Relaxed structures from a DFT study of Al substituting for Mo at the coincidence interface of tetragonal MoSi2(110) with Ti(0001)

They can include metastable forms and reference structures, such as a clean host or a free molecule. Learned potentials proposed many of the starting structures, and made any amorphous part.

A periodic cell (AlMo23Si48Ti36), relaxed in r2SCAN with the first 21 atoms held:
108
Lattice="9.0347 0 0 4.4959 7.8367 0 -0.3944 -0.2284 22.7739" pbc="T T T"
Ti 10.515 4.364 19.083
Ti 2.944 1.772 19.324
Ti 8.995 6.924 19.324
Ti 9.066 1.795 19.374
Ti 4.445 4.382 19.382
Ti 7.566 4.385 19.374
Ti 12.007 6.927 19.382
Ti 5.987 1.741 19.536
Ti 5.987 6.974 19.546
Si 1.507 1.673 21.552
Si 3.768 3.001 21.553
Si 8.192 3.019 21.574
Mo 10.505 4.358 21.635
Si 3.793 5.704 21.577
Si 8.194 5.726 21.552
Si 10.471 7.027 21.553
Mo 8.253 0.445 21.748
Mo 5.99 4.352 21.748
Mo 3.745 0.443 21.766
Si 5.981 1.738 21.974
Si 6.003 6.984 21.979
Si 9.789 3.944 1.075
Si 12.015 5.233 1.075
Si 3.039 0.034 1.233
Si 7.528 0.01 1.151
Si 5.234 1.306 1.23
Si 9.78 1.328 1.152
Mo 3.001 2.633 1.163
Mo 7.543 2.643 1.214
Si 5.252 3.941 1.151
Si 7.515 5.238 1.151
Mo 5.227 6.535 1.216
Mo 9.77 6.545 1.163
Si 1.886 1.99 3.418
Si 6.409 1.987 3.427
Si 4.11 3.283 3.417
Si 8.649 3.284 3.417
Mo 10.905 4.59 3.427
Si 4.12 5.894 3.435
Si 8.657 5.898 3.418
Si 6.361 7.191 3.444
Si 10.885 7.184 3.417
Mo 4.134 0.669 3.454
Mo 8.655 0.668 3.451
Mo 6.383 4.591 3.451
Si 9.802 3.952 5.639
Si 3.023 0.026 5.709
Si 7.533 0.024 5.706
Si 0.739 1.323 5.705
Si 5.242 1.311 5.652
Mo 3.003 2.629 5.702
Mo 7.522 2.632 5.683
Si 5.265 3.939 5.706
Si 2.974 5.23 5.697
Si 7.507 5.236 5.705
Mo 5.247 6.547 5.712
Mo 9.766 6.55 5.702
Si 6.353 1.954 7.806
Si 8.688 3.307 7.808
Mo 4.163 0.686 7.943
Mo 10.874 4.573 7.939
Si 4.154 5.913 7.918
Si 6.343 7.182 7.917
Mo 8.632 0.706 7.995
Si 1.871 1.987 8.015
Si 4.131 3.276 8.014
Mo 6.404 4.552 7.995
Si 8.646 5.888 8.016
Si 10.89 7.206 8.014
Al 7.513 2.63 9.823
Si 2.97 -0.003 9.945
Si 3.028 5.262 9.945
Mo 3.004 2.641 10.206
Mo 5.252 6.55 10.168
Mo 9.778 6.546 10.207
Si 7.571 -0.088 10.516
Si 0.838 1.241 10.518
Si 5.187 4.028 10.517
Si 7.486 5.364 10.52
Si 5.077 1.216 10.555
Si 9.95 4.038 10.602
Ti 3.079 0.058 12.398
Ti 7.565 2.657 12.387
Ti 2.999 5.244 12.408
Ti 6.048 0.041 12.671
Ti -0.003 0.051 12.698
Ti 1.483 2.586 12.698
Ti 4.541 2.643 12.671
Ti 6.037 5.226 12.699
Ti 8.976 5.252 12.699
Ti 3.03 1.652 14.83
Ti 6.081 1.799 14.849
Ti 8.897 1.793 14.848
Ti 7.482 4.241 14.848
Ti 4.425 4.419 14.834
Ti 10.617 4.421 14.798
Ti 12.024 6.891 14.834
Ti 6.097 7.04 14.841
Ti 8.931 7.06 14.83
Ti 1.487 2.603 17.027
Ti 8.994 5.249 17.026
Ti 0.052 -0.02 17.149
Ti 6.033 0.055 17.14
Ti 4.546 2.622 17.14
Ti 3.027 5.26 17.084
Ti 6.004 5.306 17.149
Ti 2.95 -0.017 17.157
Ti 7.474 2.603 17.183

A periodic cell (AlMo23Si48Ti36), relaxed in r2SCAN with the first 21 atoms held:
108
Lattice="9.0347 0 0 4.4959 7.8367 0 -0.3944 -0.2284 22.7739" pbc="T T T"
Ti 10.515 4.364 19.083
Ti 2.944 1.772 19.324
Ti 8.995 6.924 19.324
Ti 9.066 1.795 19.374
Ti 4.445 4.382 19.382
Ti 7.566 4.385 19.374
Ti 12.007 6.927 19.382
Ti 5.987 1.741 19.536
Ti 5.987 6.974 19.546
Si 1.507 1.673 21.552
Si 3.768 3.001 21.553
Si 8.192 3.019 21.574
Mo 10.505 4.358 21.635
Si 3.793 5.704 21.577
Si 8.194 5.726 21.552
Si 10.471 7.027 21.553
Mo 8.253 0.445 21.748
Mo 5.99 4.352 21.748
Mo 3.745 0.443 21.766
Si 5.981 1.738 21.974
Si 6.003 6.984 21.979
Si 9.786 3.944 1.079
Si 12.011 5.233 1.079
Si 3.039 0.038 1.236
Si 7.527 0.013 1.151
Si 5.236 1.31 1.236
Si 9.778 1.331 1.153
Mo 3 2.634 1.165
Mo 7.541 2.644 1.219
Si 5.251 3.94 1.153
Si 7.514 5.238 1.151
Mo 5.226 6.536 1.216
Mo 9.769 6.546 1.163
Si 1.881 1.995 3.421
Si 4.109 3.283 3.421
Si 8.641 3.283 3.445
Mo 10.897 4.588 3.434
Si 4.115 5.894 3.429
Si 8.655 5.898 3.41
Si 6.359 7.195 3.439
Si 10.882 7.189 3.411
Mo 4.136 0.677 3.46
Mo 8.652 0.671 3.452
Si 6.41 1.992 3.454
Mo 6.38 4.593 3.452
Si 3.015 0.03 5.682
Si 7.536 0.04 5.697
Si 0.72 1.325 5.708
Si 5.265 1.333 5.695
Mo 2.998 2.634 5.725
Mo 7.519 2.635 5.723
Si 5.275 3.944 5.71
Si 9.773 3.941 5.684
Si 2.973 5.234 5.672
Si 7.494 5.227 5.698
Mo 5.242 6.55 5.69
Mo 9.762 6.553 5.699
Mo 4.155 0.68 7.936
Mo 10.872 4.596 7.947
Si 4.149 5.908 7.896
Si 8.63 5.901 7.912
Si 6.333 7.192 7.886
Si 10.889 7.209 7.903
Mo 8.615 0.667 8.004
Si 1.849 1.985 7.974
Si 6.395 1.992 8.049
Si 4.145 3.287 7.979
Mo 6.41 4.6 8.001
Si 8.636 3.28 8.052
Si 2.88 0.101 9.913
Si 3.101 5.169 9.94
Mo 3.002 2.631 10.141
Mo 5.242 6.549 10.128
Al 9.755 6.54 10.239
Si 5.173 1.326 10.331
Mo 7.514 2.641 10.276
Si 7.621 0.004 10.396
Si 0.777 1.283 10.409
Si 9.863 3.916 10.351
Si 5.231 3.976 10.416
Si 7.419 5.284 10.389
Ti 3.033 -0.005 12.331
Ti 3.067 5.175 12.372
Ti 6.074 0.082 12.498
Ti 8.961 5.131 12.516
Ti 0.035 0.055 12.625
Ti 1.449 2.585 12.587
Ti 4.535 2.584 12.567
Ti 6.032 5.208 12.632
Ti 7.528 2.605 12.855
Ti 10.537 4.373 14.737
Ti 9.003 6.995 14.735
Ti 3.01 1.67 14.761
Ti 4.48 4.34 14.8
Ti 6.049 6.994 14.815
Ti 12.01 6.968 14.77
Ti 5.959 1.704 14.884
Ti 9.028 1.714 14.902
Ti 7.495 4.386 14.889
Ti 1.517 2.607 17.04
Ti 3.024 5.263 17.035
Ti 9.011 5.263 17.036
Ti 2.973 -0.025 17.093
Ti 6.027 0.028 17.135
Ti 0.048 -0.036 17.159
Ti 4.528 2.612 17.152
Ti 7.47 2.599 17.185
Ti 5.993 5.297 17.166

A periodic cell (AlMo23Si48Ti36), relaxed in r2SCAN with the first 21 atoms held:
108
Lattice="9.0347 0 0 4.4959 7.8367 0 -0.3944 -0.2284 22.7739" pbc="T T T"
Ti 10.515 4.364 19.083
Ti 2.944 1.772 19.324
Ti 8.995 6.924 19.324
Ti 9.066 1.795 19.374
Ti 4.445 4.382 19.382
Ti 7.566 4.385 19.374
Ti 12.007 6.927 19.382
Ti 5.987 1.741 19.536
Ti 5.987 6.974 19.546
Si 1.507 1.673 21.552
Si 3.768 3.001 21.553
Si 8.192 3.019 21.574
Mo 10.505 4.358 21.635
Si 3.793 5.704 21.577
Si 8.194 5.726 21.552
Si 10.471 7.027 21.553
Mo 8.253 0.445 21.748
Mo 5.99 4.352 21.748
Mo 3.745 0.443 21.766
Si 5.981 1.738 21.974
Si 6.003 6.984 21.979
Si 9.791 3.945 1.081
Si 12.016 5.234 1.079
Si 3.044 0.037 1.236
Si 7.531 0.014 1.154
Si 5.241 1.31 1.237
Si 9.783 1.331 1.154
Mo 3.005 2.635 1.165
Mo 7.546 2.644 1.219
Si 5.256 3.941 1.154
Si 7.519 5.238 1.154
Mo 5.231 6.537 1.22
Mo 9.774 6.547 1.165
Si 1.89 1.995 3.42
Si 4.119 3.285 3.419
Si 8.65 3.284 3.445
Mo 10.906 4.591 3.433
Si 4.126 5.897 3.435
Si 8.664 5.899 3.42
Si 6.367 7.194 3.443
Si 10.891 7.19 3.419
Mo 4.146 0.676 3.46
Mo 8.66 0.675 3.457
Si 6.421 1.993 3.455
Mo 6.392 4.591 3.457
Si 3.037 0.033 5.686
Si 7.547 0.033 5.707
Si 0.741 1.325 5.708
Si 5.279 1.332 5.691
Mo 3.012 2.634 5.698
Mo 7.532 2.637 5.75
Si 5.281 3.946 5.707
Si 9.787 3.943 5.681
Si 2.979 5.233 5.677
Si 7.511 5.236 5.708
Mo 5.256 6.551 5.706
Mo 9.776 6.554 5.698
Mo 4.176 0.694 7.909
Mo 10.889 4.582 7.915
Si 4.137 5.904 7.902
Si 6.38 7.202 7.891
Mo 8.678 0.662 8.031
Si 1.883 1.992 7.968
Si 4.144 3.287 7.97
Mo 6.389 4.614 8.032
Si 8.657 5.895 7.968
Si 10.905 7.212 7.97
Si 6.416 1.991 8.052
Si 8.651 3.285 8.051
Si 3.084 0.061 9.922
Si 2.961 5.224 9.943
Mo 3.009 2.643 10.141
Mo 9.781 6.548 10.141
Mo 7.535 2.639 10.271
Al 5.255 6.551 10.285
Si 7.506 0.024 10.37
Si 0.778 1.346 10.352
Si 5.221 1.299 10.353
Si 5.253 3.916 10.37
Si 9.85 3.98 10.378
Si 7.547 5.258 10.353
Ti 2.866 -0.066 12.313
Ti 2.909 5.19 12.381
Ti 5.978 0.065 12.555
Ti 8.942 0.131 12.59
Ti 1.428 2.617 12.566
Ti 4.528 2.568 12.554
Ti 6.06 5.107 12.591
Ti 8.974 5.189 12.566
Ti 7.51 2.624 12.85
Ti 2.986 1.645 14.726
Ti 8.906 7.024 14.727
Ti 4.442 4.34 14.762
Ti 10.531 4.374 14.764
Ti 11.969 6.944 14.761
Ti 5.976 6.968 14.801
Ti 5.969 1.731 14.884
Ti 9.017 1.724 14.895
Ti 7.479 4.38 14.894
Ti 1.508 2.593 17.042
Ti 3.033 5.264 17.042
Ti 8.992 5.269 17.041
Ti 0.027 -0.033 17.149
Ti 2.942 -0.022 17.091
Ti 6.01 0.021 17.137
Ti 4.506 2.617 17.137
Ti 5.978 5.291 17.15
Ti 7.47 2.601 17.195

A periodic cell (AlMo23Si48Ti36), relaxed in r2SCAN with the first 21 atoms held:
108
Lattice="9.0347 0 0 4.4959 7.8367 0 -0.3944 -0.2284 22.7739" pbc="T T T"
Ti 10.515 4.364 19.083
Ti 2.944 1.772 19.324
Ti 8.995 6.924 19.324
Ti 9.066 1.795 19.374
Ti 4.445 4.382 19.382
Ti 7.566 4.385 19.374
Ti 12.007 6.927 19.382
Ti 5.987 1.741 19.536
Ti 5.987 6.974 19.546
Si 1.507 1.673 21.552
Si 3.768 3.001 21.553
Si 8.192 3.019 21.574
Mo 10.505 4.358 21.635
Si 3.793 5.704 21.577
Si 8.194 5.726 21.552
Si 10.471 7.027 21.553
Mo 8.253 0.445 21.748
Mo 5.99 4.352 21.748
Mo 3.745 0.443 21.766
Si 5.981 1.738 21.974
Si 6.003 6.984 21.979
Si 7.527 0.009 1.148
Si 5.251 3.939 1.148
Si 9.788 3.943 1.077
Si 12.011 5.23 1.076
Si 3.041 0.035 1.227
Si 5.234 1.305 1.228
Si 9.778 1.329 1.15
Mo 2.997 2.636 1.168
Mo 7.543 2.643 1.218
Si 7.516 5.235 1.15
Mo 5.225 6.533 1.217
Mo 9.771 6.54 1.168
Mo 4.137 0.67 3.445
Mo 8.651 0.668 3.447
Si 1.878 1.988 3.414
Si 6.419 1.992 3.434
Si 4.113 3.282 3.412
Si 8.64 3.278 3.447
Mo 6.381 4.587 3.447
Si 4.117 5.891 3.436
Si 8.652 5.892 3.413
Si 6.354 7.187 3.428
Si 10.886 7.185 3.411
Mo 10.896 4.585 3.462
Si 3.007 0.015 5.632
Si 5.281 1.333 5.607
Si 7.531 0.029 5.71
Si 0.727 1.319 5.705
Mo 3.012 2.602 5.719
Mo 7.512 2.625 5.718
Si 5.27 3.934 5.71
Si 9.767 3.931 5.694
Si 2.978 5.232 5.686
Si 7.499 5.226 5.704
Mo 5.249 6.547 5.681
Mo 9.748 6.569 5.719
Al 4.214 0.716 7.872
Mo 10.884 4.578 7.918
Si 4.157 5.915 7.905
Si 6.319 7.168 7.913
Mo 8.661 0.674 7.97
Si 1.827 2.023 7.979
Si 4.115 3.341 7.989
Mo 6.391 4.593 7.97
Si 8.657 5.83 7.979
Si 10.938 7.159 7.989
Si 6.441 2.005 8.063
Si 8.63 3.273 8.072
Si 3.012 0.018 9.913
Si 3.018 5.255 9.947
Mo 3.018 2.614 10.127
Mo 5.25 6.548 10.14
Mo 9.762 6.569 10.128
Mo 7.507 2.622 10.268
Si 7.544 -0.049 10.423
Si 0.807 1.257 10.406
Si 5.209 3.983 10.423
Si 9.838 3.973 10.363
Si 7.484 5.326 10.407
Si 5.176 1.272 10.501
Ti 3.021 0.027 12.362
Ti 3.01 5.252 12.375
Ti 0.012 0.075 12.627
Ti 6.043 0.088 12.627
Ti 1.432 2.605 12.573
Ti 4.578 2.613 12.627
Ti 6.063 5.227 12.628
Ti 8.965 5.199 12.574
Ti 7.515 2.629 12.83
Ti 10.572 4.398 14.741
Ti 3.006 1.677 14.764
Ti 4.466 4.391 14.798
Ti 12.024 6.942 14.799
Ti 6.058 7.016 14.816
Ti 8.942 7.027 14.763
Ti 5.994 1.746 14.919
Ti 9.006 1.744 14.893
Ti 7.49 4.362 14.894
Ti 1.509 2.611 17.039
Ti 9.009 5.263 17.038
Ti 2.964 -0.01 17.115
Ti 3.032 5.263 17.05
Ti 0.044 -0.025 17.16
Ti 6.027 0.031 17.152
Ti 4.524 2.629 17.152
Ti 7.477 2.604 17.206
Ti 5.991 5.303 17.161

A slab (AlMo23Si48Ti36, net moment 10.1 μB), relaxed in r2SCAN with the first 21 atoms held:
108
Lattice="9.0347 0 0 4.4959 7.8367 0 0 0 33.43" pbc="T T F"
Ti 10.516 4.363 13.016
Ti 2.945 1.771 13.257
Ti 9.066 1.794 13.306
Ti 4.446 4.381 13.315
Ti 7.566 4.384 13.306
Ti 8.995 6.923 13.257
Ti 12.007 6.926 13.315
Ti 5.987 1.74 13.469
Ti 5.987 6.973 13.479
Si 1.507 1.672 15.484
Si 3.769 3 15.485
Si 8.193 3.018 15.507
Si 3.794 5.703 15.51
Si 8.194 5.725 15.484
Si 10.472 7.026 15.485
Mo 10.506 4.357 15.568
Mo 3.746 0.442 15.699
Mo 8.253 0.444 15.681
Mo 5.991 4.351 15.681
Si 5.982 1.737 15.907
Si 6.004 6.983 15.912
Ti 2.998 0.003 6.516
Ti 4.502 2.614 6.55
Ti 7.509 2.617 6.512
Ti 12.029 5.234 6.506
Ti 6.013 0.007 6.553
Ti 9.026 0.005 6.554
Ti 10.522 2.607 6.564
Ti 5.999 5.23 6.557
Ti 8.999 5.234 6.559
Ti 3.013 1.71 8.693
Ti 8.964 1.747 8.698
Ti 6.024 1.759 8.714
Ti 7.483 4.311 8.699
Ti 4.477 4.358 8.69
Ti 10.543 4.378 8.665
Ti 6.005 6.979 8.719
Ti 8.979 7.002 8.692
Ti 12.012 6.956 8.691
Ti 10.52 2.591 10.976
Ti 8.983 5.245 10.977
Ti 3.027 5.255 11.005
Ti 6.023 0.046 11.083
Ti 4.539 2.611 11.084
Ti 7.479 2.601 11.108
Ti 6.001 5.291 11.096
Ti 4.538 7.819 11.097
Ti 7.441 7.812 11.08
Si 9.396 3.715 17.785
Si 11.622 5.004 17.787
Si 4.841 1.077 17.942
Si 9.387 1.099 17.861
Mo 2.608 2.403 17.873
Mo 7.149 2.413 17.925
Si 4.859 3.711 17.86
Si 7.122 5.009 17.861
Mo 4.834 6.305 17.925
Mo 9.376 6.316 17.873
Si 7.14 7.641 17.946
Si 11.631 7.617 17.861
Si 1.491 1.761 20.127
Si 6.015 1.757 20.147
Si 3.719 3.054 20.127
Si 8.256 3.055 20.137
Mo 10.511 4.361 20.143
Si 8.263 5.668 20.127
Si 10.493 6.956 20.127
Mo 3.742 0.44 20.17
Mo 8.263 0.438 20.161
Mo 5.989 4.362 20.161
Si 3.729 5.665 20.152
Si 5.966 6.961 20.162
Si 4.856 1.086 22.395
Si 9.382 1.089 22.406
Mo 2.609 2.4 22.417
Mo 7.129 2.402 22.4
Si 4.87 3.713 22.406
Si 9.403 3.719 22.381
Si 7.111 5.01 22.406
Si 11.624 5.005 22.406
Mo 4.854 6.318 22.442
Mo 9.374 6.32 22.417
Si 7.119 7.629 22.421
Si 11.638 7.627 22.406
Si 5.997 1.747 24.584
Si 8.259 3.057 24.581
Mo 3.764 0.453 24.668
Mo 8.247 0.467 24.693
Si 1.498 1.754 24.7
Si 3.72 3.049 24.699
Mo 6.006 4.335 24.693
Mo 10.489 4.349 24.666
Si 3.741 5.673 24.698
Si 8.26 5.678 24.7
Si 5.971 6.965 24.7
Si 10.489 6.96 24.699
Mo 2.609 2.401 26.845
Al 7.127 2.402 26.82
Mo 4.857 6.32 26.838
Mo 9.374 6.319 26.845
Si 9.454 1.004 26.976
Si 4.807 1.058 26.958
Si 9.447 3.745 26.957
Si 4.798 3.799 26.976
Si 11.6 4.992 26.965
Si 7.073 5.116 26.977
Si 11.676 7.523 26.976
Si 7.149 7.647 26.967

A slab (AlMo23Si48Ti36, net moment 8.9 μB), relaxed in r2SCAN with the first 21 atoms held:
108
Lattice="9.0347 0 0 4.4959 7.8367 0 0 0 33.43" pbc="T T F"
Ti 10.516 4.363 13.016
Ti 2.945 1.771 13.257
Ti 9.066 1.794 13.306
Ti 4.446 4.381 13.315
Ti 7.566 4.384 13.306
Ti 8.995 6.923 13.257
Ti 12.007 6.926 13.315
Ti 5.987 1.74 13.469
Ti 5.987 6.973 13.479
Si 1.507 1.672 15.484
Si 3.769 3 15.485
Si 8.193 3.018 15.507
Si 3.794 5.703 15.51
Si 8.194 5.725 15.484
Si 10.472 7.026 15.485
Mo 10.506 4.357 15.568
Mo 3.746 0.442 15.699
Mo 8.253 0.444 15.681
Mo 5.991 4.351 15.681
Si 5.982 1.737 15.907
Si 6.004 6.983 15.912
Al 7.455 3.636 4.855
Ti 4.691 2.822 6.431
Ti 10.247 2.808 6.421
Ti 5.94 5.328 6.428
Ti 8.966 5.35 6.411
Ti 5.902 0.135 6.488
Ti 9.071 0.167 6.505
Ti 2.985 0.072 6.715
Ti 12.013 5.232 6.756
Ti 7.49 2.378 7.042
Ti 2.96 2.025 8.569
Ti 11.976 7.233 8.649
Ti 10.316 4.333 8.7
Ti 7.464 4.538 8.675
Ti 5.85 6.9 8.746
Ti 5.732 1.663 8.838
Ti 4.635 4.31 8.791
Ti 9.093 6.933 8.761
Ti 9.212 1.643 8.881
Ti 2.932 0.085 10.936
Ti 12.023 5.331 10.885
Ti 1.578 2.622 11.005
Ti 7.453 2.69 10.953
Ti 8.944 5.229 11.008
Ti 6.097 0.047 11.128
Ti 4.505 2.565 11.119
Ti 6.064 5.307 11.117
Ti 4.536 7.751 11.14
Si 9.393 3.713 17.788
Si 11.621 5.003 17.792
Si 4.844 1.079 17.946
Si 9.385 1.099 17.863
Mo 2.607 2.402 17.864
Mo 7.149 2.415 17.92
Si 4.857 3.71 17.863
Si 7.122 5.008 17.864
Mo 4.832 6.304 17.918
Mo 9.375 6.317 17.863
Si 7.14 7.641 17.949
Si 11.629 7.618 17.864
Mo 8.262 0.436 20.144
Si 1.488 1.761 20.127
Si 3.718 3.052 20.126
Mo 5.987 4.364 20.148
Mo 10.506 4.359 20.136
Si 8.262 5.666 20.127
Si 10.492 6.958 20.127
Mo 3.744 0.442 20.167
Si 6.016 1.757 20.163
Si 8.252 3.052 20.153
Si 3.727 5.665 20.152
Si 5.967 6.962 20.163
Si 4.872 1.096 22.432
Si 9.375 1.092 22.401
Mo 2.603 2.399 22.402
Mo 7.131 2.395 22.395
Si 4.871 3.703 22.4
Si 9.383 3.709 22.417
Si 7.117 5.002 22.4
Si 11.618 5.005 22.398
Mo 4.851 6.319 22.422
Mo 9.375 6.322 22.402
Si 7.119 7.632 22.413
Si 11.636 7.633 22.401
Mo 5.996 4.349 24.623
Mo 8.263 0.435 24.669
Mo 3.759 0.457 24.665
Si 1.471 1.749 24.674
Si 6.042 1.773 24.736
Si 3.703 3.042 24.675
Si 8.21 3.029 24.734
Mo 10.485 4.352 24.663
Si 3.747 5.65 24.69
Si 8.27 5.687 24.675
Si 5.984 6.946 24.692
Si 10.503 6.979 24.674
Mo 2.524 2.376 26.826
Mo 4.921 6.203 26.825
Mo 9.435 6.378 26.826
Si 9.405 0.93 26.923
Si 4.788 1.116 26.946
Si 4.897 3.62 26.854
Si 9.402 3.788 26.945
Si 7.175 4.939 26.855
Si 11.62 4.953 26.939
Si 11.761 7.527 26.923
Si 7.169 7.608 26.94

A slab (AlMo23Si48Ti36, net moment 8.8 μB), relaxed in r2SCAN with the first 21 atoms held:
108
Lattice="9.0347 0 0 4.4959 7.8367 0 0 0 33.43" pbc="T T F"
Ti 10.516 4.363 13.016
Ti 2.945 1.771 13.257
Ti 9.066 1.794 13.306
Ti 4.446 4.381 13.315
Ti 7.566 4.384 13.306
Ti 8.995 6.923 13.257
Ti 12.007 6.926 13.315
Ti 5.987 1.74 13.469
Ti 5.987 6.973 13.479
Si 1.507 1.672 15.484
Si 3.769 3 15.485
Si 8.193 3.018 15.507
Si 3.794 5.703 15.51
Si 8.194 5.725 15.484
Si 10.472 7.026 15.485
Mo 10.506 4.357 15.568
Mo 3.746 0.442 15.699
Mo 8.253 0.444 15.681
Mo 5.991 4.351 15.681
Si 5.982 1.737 15.907
Si 6.004 6.983 15.912
Al 4.047 2.256 4.681
Ti 3.054 0.122 6.433
Ti 5.943 0.103 6.404
Ti 1.625 2.606 6.398
Ti 7.456 2.635 6.446
Ti 3.036 5.141 6.402
Ti 5.981 5.184 6.466
Ti 8.998 5.241 6.734
Ti 13.51 7.834 6.676
Ti 4.516 2.644 7.056
Ti 9.014 1.904 8.667
Ti 7.339 4.255 8.726
Ti 10.675 4.268 8.663
Ti 6.139 6.9 8.708
Ti 11.857 6.903 8.66
Ti 9.01 7.176 8.713
Ti 2.818 1.64 8.839
Ti 6.203 1.639 8.824
Ti 4.495 4.603 8.809
Ti 8.987 5.25 10.877
Ti 4.534 2.633 10.962
Ti 10.466 2.606 11.009
Ti 12.033 5.287 11.022
Ti 4.521 7.834 10.981
Ti 6.022 0.049 11.114
Ti 7.484 2.599 11.138
Ti 6.005 5.316 11.131
Ti 7.422 7.785 11.107
Si 9.393 3.713 17.789
Si 11.621 5.003 17.792
Si 4.844 1.078 17.945
Si 9.386 1.099 17.865
Mo 2.607 2.401 17.862
Mo 7.15 2.414 17.92
Si 4.858 3.71 17.863
Si 7.123 5.008 17.865
Mo 4.832 6.303 17.918
Mo 9.376 6.316 17.863
Si 7.14 7.64 17.949
Si 11.63 7.617 17.864
Mo 8.263 0.434 20.144
Si 1.489 1.76 20.127
Si 3.719 3.052 20.126
Mo 5.988 4.362 20.148
Mo 10.507 4.357 20.136
Si 8.262 5.665 20.127
Si 10.493 6.957 20.127
Mo 3.744 0.441 20.166
Si 6.017 1.756 20.163
Si 8.252 3.051 20.153
Si 3.727 5.663 20.152
Si 5.968 6.961 20.164
Si 4.873 1.095 22.432
Si 9.376 1.09 22.401
Mo 2.604 2.398 22.402
Mo 7.132 2.394 22.395
Si 4.872 3.702 22.4
Si 9.384 3.708 22.417
Si 7.117 5.001 22.4
Si 11.619 5.004 22.398
Mo 4.852 6.318 22.421
Mo 9.376 6.321 22.402
Si 7.119 7.631 22.413
Si 11.637 7.631 22.401
Mo 5.997 4.347 24.623
Mo 8.264 0.432 24.669
Mo 3.759 0.456 24.665
Si 1.47 1.748 24.674
Si 6.043 1.772 24.735
Si 3.703 3.041 24.675
Si 8.211 3.027 24.733
Mo 10.485 4.352 24.663
Si 3.748 5.648 24.69
Si 8.271 5.686 24.675
Si 5.985 6.944 24.691
Si 10.504 6.979 24.674
Mo 2.521 2.375 26.825
Mo 4.925 6.198 26.825
Mo 9.437 6.38 26.825
Si 9.405 0.925 26.925
Si 4.785 1.117 26.946
Si 4.896 3.616 26.854
Si 9.402 3.791 26.945
Si 7.179 4.937 26.854
Si 11.621 4.952 26.938
Si 11.765 7.524 26.925
Si 7.169 7.606 26.939
